DFT results

Task: estimate the LAK on r2SCAN geometries result for an O atom (bonded to 3 In and 1 Zn; 2.50 Å from the defect) at interstitial H (charge -1; as H on metal; nearest metals In at 1.8 Å, Zn at 2.0 Å, In at 2.8 Å, In at 2.9 Å and Ga at 2.9 Å) in amorphous In-Ga-Zn oxide (In:Ga:Zn = 2:1:1) (remark: such values missed their lab check; a learned potential made the glass; usually not the lowest form at this charge).
Answer: quadrupole coupling C_Q of ¹⁷O -2.48 MHz

Task: estimate the HSE06 on r2SCAN geometries result for an O atom (bonded to 1 Ga and 2 Zn; 3.23 Å from the defect) at interstitial H (charge -1; as a hydroxyl; nearest metals Zn at 2.3 Å, Ga at 2.3 Å, Ga at 2.5 Å, Ga at 2.6 Å and Zn at 2.9 Å) in InGaZnO4 in the amorphous phase (remark: such values missed their lab check; a learned potential made the glass; it may ionize in a larger cell; metals trap two of the electrons, and in HSE06 such forms are almost never as stable as charge +1).
Answer: quadrupole coupling C_Q of ¹⁷O 4.56 MHz

Q: What does r2SCAN meta-GGA give for an O atom (bonded to 3 In and 1 Zn; 3.59 Å from the defect) at an O vacancy holding one H (charge +1; as H on metal; the missing O was bonded to 1 In and 3 Zn; nearest metals Zn at 1.9 Å, Zn at 2.0 Å, In at 2.3 Å, Zn at 2.4 Å and Zn at 3.1 Å) in amorphous In-Zn oxide (In:Zn = 1:3) (remark: such values missed their lab check; a learned potential made the glass)?
A: The quadrupole coupling C_Q of ¹⁷O is -1.15 MHz and the field-gradient asymmetry η is 0.63.

Q: What does HSE06 on r2SCAN geometries give for an O atom (bonded to 2 In and 2 Zn; 2.47 Å from the defect) (the higher in coupling of 2 such) at interstitial H (charge -1; as H on metal; nearest metals Zn at 1.7 Å, Zn at 1.8 Å, In at 2.8 Å, Zn at 2.9 Å and Zn at 3.1 Å) in amorphous In-Zn-O with In:Zn = 1:1 (remark: such values missed their lab check; a learned potential made the glass; usually not the lowest form at this charge)?
A: The quadrupole coupling C_Q of ¹⁷O is 3.80 MHz.

Task: estimate the HSE06 on r2SCAN geometries result for an O atom (bonded to 2 Ga and 1 Zn; 2.34 Å from the defect) at an O vacancy holding one H (charge -1; as H on metal; the missing O was bonded to 3 Ga; nearest metals Ga at 1.9 Å, Ga at 1.9 Å, Ga at 2.3 Å, Zn at 3.2 Å and Ga at 3.3 Å) in amorphous Ga-Zn oxide (Ga:Zn = 2:1) (remark: such values missed their lab check; a learned potential made the glass; metals trap two of the electrons, and in HSE06 such forms are almost never as stable as charge +1; the sign means little, as η is near 1).
Answer: quadrupole coupling C_Q of ¹⁷O 4.12 MHz

Q: What does LAK on r2SCAN geometries give for an O atom (bonded to 2 In and 1 Ga; 3.23 Å from the defect) at interstitial H (charge +1; as a hydroxyl; nearest metals In at 2.6 Å, In at 2.7 Å, In at 2.7 Å, In at 3.0 Å and Ga at 3.0 Å) in amorphous In-Ga oxide (In:Ga = 1:1) (remark: such values missed their lab check; a learned potential made the glass; includes a lasting rearrangement of the glass)?
A: The quadrupole coupling C_Q of ¹⁷O is 5.10 MHz.

Q: What does HSE06 on r2SCAN geometries give for an O atom (bonded to 2 Ga; 3.86 Å from the defect) at an O vacancy holding one H (charge -1; as H on metal; the missing O was bonded to 2 Ga and 1 Zn; nearest metals Ga at 1.8 Å, Zn at 2.0 Å, Ga at 2.4 Å, Zn at 2.5 Å and Zn at 3.1 Å) in amorphous In-Ga-Zn oxide (In:Ga:Zn = 1:3:6) (remark: such values missed their lab check; a learned potential made the glass; it may ionize in a larger cell; metals trap two of the electrons, and in HSE06 such forms are almost never as stable as charge +1; the sign means little, as η is near 1)?
A: The quadrupole coupling C_Q of ¹⁷O is -5.33 MHz.

Task: estimate the HSE06 on r2SCAN geometries result for an O atom (bonded to 1 Ga and 3 Zn at 1.85 to 2.08 Å) in amorphous In-Ga-Zn oxide (In:Ga:Zn = 3:1:2) (defect-free, quenched sample 3) (remark: such values missed their lab check; a learned potential made the glass).
Answer: quadrupole coupling C_Q of ¹⁷O 2.12 MHz

Q: What does r2SCAN with semicore states give for an O atom (bonded to 1 In and 2 Ga at 1.81 to 2.16 Å) in amorphous In-Ga-O with In:Ga = 1:5 (quenched structure 1, no defects) (remark: such values missed their lab check; a learned potential made the glass)?
A: The quadrupole coupling C_Q of ¹⁷O is 6.32 MHz.

Task: estimate the LAK on r2SCAN geometries result for an O atom (bonded to 4 In; 3.71 Å from the defect) at interstitial H (charge -1; as a hydroxyl; nearest metals In at 2.6 Å, In at 2.7 Å, In at 3.0 Å, In at 3.2 Å and In at 3.2 Å) in In2O3 in the amorphous phase (remark: such values missed their lab check; a learned potential made the glass; it may ionize in a larger cell; metals trap two of the electrons, and in HSE06 such forms are almost never as stable as charge +1; includes a lasting rearrangement of the glass).
Answer: quadrupole coupling C_Q of ¹⁷O 3.39 MHz

Task: estimate the HSE06 on r2SCAN geometries result for an O atom (bonded to 3 In and 1 Zn; 3.40 Å from the defect) at interstitial H (charge +1; as a hydroxyl; nearest metals In at 2.5 Å, In at 2.7 Å, Zn at 2.8 Å, In at 2.9 Å and In at 3.0 Å) in amorphous In-Ga-Zn oxide (In:Ga:Zn = 5:1:3) (remark: such values missed their lab check; a learned potential made the glass).
Answer: quadrupole coupling C_Q of ¹⁷O 1.63 MHz

Q: What does HSE06 on r2SCAN geometries give for an O atom (bonded to 3 Ga; 2.53 Å from the defect) at an O vacancy holding one H (charge -1; as H on metal; the missing O was bonded to 3 Ga; nearest metals Ga at 1.1 Å, Ga at 1.6 Å, Ga at 2.5 Å, Ga at 3.1 Å and Ga at 3.4 Å) in Ga2O3 in the amorphous phase (remark: such values missed their lab check; a learned potential made the glass; metals trap two of the electrons, and in HSE06 such forms are almost never as stable as charge +1)?
A: The quadrupole coupling C_Q of ¹⁷O is 5.67 MHz.

Q: What does LAK on r2SCAN geometries give for an O atom (bonded to 1 Ga and 2 Zn; 3.21 Å from the defect) at an O vacancy (charge 0; the missing O was bonded to 2 In and 2 Zn; nearest metals Zn at 1.7 Å, In at 1.7 Å, In at 2.3 Å, Zn at 3.0 Å and Ga at 3.5 Å) in amorphous In-Ga-Zn oxide (In:Ga:Zn = 1:1:2) (remark: such values missed their lab check; a learned potential made the glass; the structure isn't a minimum in HSE06)?
A: The quadrupole coupling C_Q of ¹⁷O is 4.53 MHz.

Task: estimate the LAK on r2SCAN geometries result for an O atom (bonded to 2 In and 2 Zn at 2.13 to 2.25 Å) in amorphous multicomponent oxide with In, Ga and Zn cations in a mole ratio of 2:1:3 (quenched structure 2, no defects) (remark: such values missed their lab check; a learned potential made the glass).
Answer: quadrupole coupling C_Q of ¹⁷O 2.85 MHz

Task: estimate the HSE06 on r2SCAN geometries result for an O atom (bonded to 2 In, 1 Ga and 1 Zn; 2.68 Å from the defect) at interstitial H (charge -1; as H on metal; nearest metals In at 1.8 Å, Zn at 2.1 Å, In at 2.6 Å, Zn at 2.8 Å and In at 3.0 Å) in amorphous multicomponent oxide with In, Ga and Zn cations in a mole ratio of 4:1:1 (remark: such values missed their lab check; a learned potential made the glass; usually not the lowest form at this charge).
Answer: quadrupole coupling C_Q of ¹⁷O 2.96 MHz

Q: What does HSE06 on r2SCAN geometries give for an O atom (bonded to 3 In and 1 Zn; 2.81 Å from the defect) (the higher in coupling of 2 such) at an O vacancy holding one H (charge +1; as H on metal; the missing O was bonded to 4 In; nearest metals In at 2.2 Å, In at 2.3 Å, In at 2.5 Å, In at 2.7 Å and Zn at 2.9 Å) in amorphous In-Zn oxide (In:Zn = 5:1) (remark: such values missed their lab check; a learned potential made the glass; the sign means little, as η is near 1)?
A: The quadrupole coupling C_Q of ¹⁷O is -1.48 MHz.